| Formula | Symmetry | Case | Functional | Remark | Result |
|---|---|---|---|---|---|
| amorphous SiO2 film surface with an areal OH density of 4.1/nm² | - | (cyclopentadienyl)tris(dimethylamido)hafnium adsorbed on a full inhibitor layer of butanoic acid (bound by nPrCOOH + OH* → C4H7O2* + H2O; 3.4 per nm²), 10 Pa gas pressure, 1.45 nm² cell | transition-state theory on rev-vdW-DF2//r²SCAN+rVV10 | not checked against measurements; one patch of a glass that a learned potential made; the slab has a lower form; with estimated vibrations | log10 of the equilibrium fractional coverage by the intact molecule, ignoring reactions (250 °C) -8.6 |
| ZnInGaO4 | R3m, #160 | Cr replacing In, direction-averaged, ordered cell, neutral charge state with 3 unpaired electrons, n_def = 1×10^20 cm^-3 | PBEsol (partly with r²SCAN force constants) + T-matrix and Boltzmann transport | the same calculation in r2SCAN missed its lab check; leaves out scattering by the defect's spin or reorientation; the real, disordered material conducts heat much less well | lattice thermal conductivity at 300 K (free paths limited by boundaries to 20 nm) 5.13 W/(m K); lattice thermal conductivity at 300 K (free paths limited by boundaries to 100 nm) 9.06 W/(m K); lattice thermal conductivity at 300 K (free paths limited by boundaries to 1000 nm) 15.4 W/(m K) |